Calculated properties

compound & symmetry & system & method & remark & result \\
\hline
MoN & Pnma & Re migration by the interstitial mechanism, axes b < c < a & DFT (r2SCAN) & - & Bader atomic charge of rhenium in the transition-state configuration 0.68 e; local magnetic moment on Re in the transition state 0 Bohr magnetons; V$_{rel}$ (saddle point) 25.9 Å3; minimum Re-N distance at the transition state 1.91 Å; minimum Re-Mo distance at the transition state 2.14 Å \\
Ti$_{2}$AlN & P6$_{3}$/mmc & Re diffusion via vacancies, occupying the Al lattice site, associated with a missing Al atom & DFT (r2SCAN) & - & rhenium Bader net charge in the minimum-energy state -2.86 e; magnetic moment of Re in the lowest-energy state 0.01 Bohr magnetons; defect relaxation volume in the ground state -2.4 Å3; shortest Re-Ti distance in the lowest-energy state 2.79 Å; shortest Re-Al distance in the lowest-energy state 2.90 Å \\
WC & P-6m2 & Re in an interstitial position (Re$_{\mathrm{i}}$) & DFT (r2SCAN) & - & Re Bader charge -0.10 e; Re magnetic moment 0 Bohr magnetons; Ω$_{rel}$ 20.2 Å3; shortest Re-C interatomic distance 2.11 Å; shortest Re-W interatomic distance 2.34 Å \\
additional rhenium atom in the amorphous Ta$_{50}$N$_{32}$O$_{18}$ matrix & - & largest interstitial voids as initial sites, relaxed, arithmetic mean over sites & DFT (r2SCAN) & a learned potential made the glass & Bader charge of Re at its equilibrium site -0.27 e; Re Bader volume at the local minimum 19.4 Å3; Re magnetic moment at the energy minimum 0 Bohr magnetons; equilibrium distance between Re and the closest atom 2.09 Å \\
IrSi & Pnma & Re in an interstitial position (Re$_{\mathrm{i}}$) & DFT (r2SCAN) & - & Re Bader charge -0.68 e; Re magnetic moment 0 Bohr magnetons; Ω$_{rel}$ 22.5 Å3; shortest Re-Si interatomic distance 2.31 Å; shortest Re-Ir interatomic distance 2.51 Å \\